Simulation summary

Q: What does LDA on r2SCAN+rVV10 geometries give for c-CeO2(111) (fluorite, Fm-3m, free-standing slab, 6 cation layers) (1×2 cell with bare faces: 1 Zr substituted for Ce, 102 Å² cell, dopant layer = 2nd cation layer from the surface) (remark: the same calculation in r2SCAN+rVV10 missed its lab check)?
A: The segregation energy from the film's middle (negative if favorable) is -0.016 eV per Zr.